Formula & Space group & Theory & Result & measured \\
\hline
half-Heusler MnAuSn & - & r2SCAN meta-GGA & mass per unit volume 9.64 g/cm³; energy above the lowest-energy combination of other phases -28 meV/atom; cohesion energy 3.56 eV/atom; electronic density of states at the Fermi level N(EF) 0.28 per eV per atom & - \\
Y₄NiS₃ & P2/c & r2SCAN meta-GGA & mass per unit volume 4.91 g/cm³; energy above the lowest-energy combination of other phases 28 meV/atom; cohesion energy 5.53 eV/atom; electronic density of states at the Fermi level N(EF) 0.40 per eV per atom & - \\
GaVF₆ & R3̄ & r2SCAN+U & mass per unit volume 4.05 g/cm³; energy above the lowest-energy combination of other phases 0 meV/atom & - \\
Cs2AgNbTe4 & Fddd & r2SCAN+rVV10 & mass per unit volume 5.06 g/cm³; energy above the lowest-energy combination of other phases -17 meV/atom; cohesion energy 3.51 eV/atom & - \\
foordite SnNb₂O₆ & - & r2SCAN meta-GGA & mass per unit volume 5.67 g/cm³; energy above the lowest-energy combination of other phases -31 meV/atom; cohesion energy 6.25 eV/atom & - \\
Cu₂NiO₄ & C2/c & r2SCAN+U & mass per unit volume 6.11 g/cm³; energy above the lowest-energy combination of other phases 143 meV/atom & - \\
TiOS & P2₁3 & r2SCAN meta-GGA & mass per unit volume 4.02 g/cm³; energy above the lowest-energy combination of other phases 99 meV/atom; cohesion energy 5.81 eV/atom & - \\
TiVO₄ & Cmmm & r2SCAN+U & mass per unit volume 4.45 g/cm³; energy above the lowest-energy combination of other phases 25 meV/atom & - \\
Hg₄TeSe₂S & I4̄2m & r2SCAN meta-GGA & mass per unit volume 7.70 g/cm³; energy above the lowest-energy combination of other phases 19 meV/atom; cohesion energy 1.73 eV/atom; electronic density of states at the Fermi level N(EF) 0.01 per eV per atom & - \\
CaGe₃Se₄ & Pm & r2SCAN+rVV10 & mass per unit volume 4.94 g/cm³; energy above the lowest-energy combination of other phases 65 meV/atom; cohesion energy 3.85 eV/atom & - \\
SrCaMn(PO₄)₂ & P1̄ & r2SCAN+U & mass per unit volume 3.69 g/cm³; energy above the lowest-energy combination of other phases 16 meV/atom & - \\
Zn₂OS & I4̄2d & r2SCAN meta-GGA & mass per unit volume 4.88 g/cm³; energy above the lowest-energy combination of other phases 65 meV/atom; cohesion energy 3.43 eV/atom & - \\
CuHg₂BS₄ & I4̄ & r2SCAN meta-GGA & mass per unit volume 6.50 g/cm³; energy above the lowest-energy combination of other phases 28 meV/atom & - \\
scheelite-type CaZnF₄ & - & r2SCAN meta-GGA & mass per unit volume 3.97 g/cm³; energy above the lowest-energy combination of other phases 13 meV/atom; cohesion energy 4.58 eV/atom & - \\
Na₄Sn₂Bi₅ & P2/m & r2SCAN+rVV10 & mass per unit volume 6.48 g/cm³; energy above the lowest-energy combination of other phases 142 meV/atom; cohesion energy 2.34 eV/atom; electronic density of states at the Fermi level N(EF) 0.37 per eV per atom & - \\
Sr₂Zr₇O₁₆ & R3̄ & r2SCAN+rVV10 & mass per unit volume 5.61 g/cm³; energy above the lowest-energy combination of other phases -4 meV/atom; cohesion energy 7.40 eV/atom & - \\
T2-MgAl2C2 & P-3m1 & r2SCAN+rVV10 & mass per unit volume 3.01 g/cm³; energy above the lowest-energy combination of other phases -43 meV/atom; cohesion energy 5.15 eV/atom & - \\
Li₂AgSn & F4̄3m & r2SCAN meta-GGA & mass per unit volume 5.70 g/cm³; energy above the lowest-energy combination of other phases -28 meV/atom; cohesion energy 2.69 eV/atom; electronic density of states at the Fermi level N(EF) 0.26 per eV per atom & - \\
Hf₂TiO₆ & Pbcn & r2SCAN meta-GGA & mass per unit volume 8.08 g/cm³; energy above the lowest-energy combination of other phases 22 meV/atom; cohesion energy 7.45 eV/atom & - \\
NaSr₄B₃N₆ & Im3̄m & r2SCAN meta-GGA & mass per unit volume 3.80 g/cm³; energy above the lowest-energy combination of other phases -60 meV/atom; cohesion energy 5.22 eV/atom & density = 3.754 g/cm³ (cubic, calculated from X-ray cell) \\
K₂Ca₂Si₂O₇ & P6₃/mmc & r2SCAN meta-GGA & mass per unit volume 2.72 g/cm³; energy above the lowest-energy combination of other phases 72 meV/atom; cohesion energy 5.59 eV/atom & - \\
Sr3Al2P4 & C2/c & r2SCAN+rVV10 & mass per unit volume 3.30 g/cm³; energy above the lowest-energy combination of other phases -50 meV/atom; cohesion energy 4.25 eV/atom & - \\
Na₅Co₃F₁₂ & P6̄2m & r2SCAN+U & mass per unit volume 3.63 g/cm³; energy above the lowest-energy combination of other phases 16 meV/atom; electronic density of states at the Fermi level N(EF) 0.48 per eV per atom & - \\
Zr₂CdTl & P4/mmm & r2SCAN meta-GGA & mass per unit volume 9.47 g/cm³; energy above the lowest-energy combination of other phases 3 meV/atom; cohesion energy 3.81 eV/atom; electronic density of states at the Fermi level N(EF) 0.74 per eV per atom & - \\
rocksalt ScP & Fm3̄m & r2SCAN meta-GGA & mass per unit volume 3.35 g/cm³; energy above the lowest-energy combination of other phases -267 meV/atom; cohesion energy 5.40 eV/atom; electronic density of states at the Fermi level N(EF) 0.10 per eV per atom & density = 3.365 g/cm³ (NaCl type, powder, x-ray density), cohesive energy = 1062 kJ/mol (heats of formation) \\
Tm₂Te₅ & Cmcm & r2SCAN+rVV10 & mass per unit volume 8.02 g/cm³; energy above the lowest-energy combination of other phases 35 meV/atom; electronic density of states at the Fermi level N(EF) 0.16 per eV per atom & - \\
Sr₆YAl(BO₃)₆ & R3̄ & r2SCAN meta-GGA & mass per unit volume 4.25 g/cm³; energy above the lowest-energy combination of other phases -20 meV/atom; cohesion energy 6.49 eV/atom & - \\
Zr6C5 & C2/m & r2SCAN meta-GGA & mass per unit volume 6.39 g/cm³; energy above the lowest-energy combination of other phases -15 meV/atom; cohesion energy 7.54 eV/atom; electronic density of states at the Fermi level N(EF) 0.23 per eV per atom & - \\
rutile-type RuO₂ & - & DFT (PBEsol) & mass per unit volume 7.17 g/cm³; energy above the lowest-energy combination of other phases -193 meV/atom; electronic density of states at the Fermi level N(EF) 0.57 per eV per atom & density = 6.97 g/cm³ (rutile) \\
ScIn₃S₆ & R3 & r2SCAN+rVV10 & mass per unit volume 4.43 g/cm³; energy above the lowest-energy combination of other phases 29 meV/atom; cohesion energy 4.17 eV/atom & - \\
CdSi2O5 & Pbam & r2SCAN meta-GGA & mass per unit volume 5.43 g/cm³; energy above the lowest-energy combination of other phases 152 meV/atom; cohesion energy 5.54 eV/atom & - \\
Ba12Pd5Cu & C2/m & r2SCAN+rVV10 & mass per unit volume 4.57 g/cm³; energy above the lowest-energy combination of other phases 20 meV/atom; cohesion energy 3.28 eV/atom; electronic density of states at the Fermi level N(EF) 0.59 per eV per atom & - \\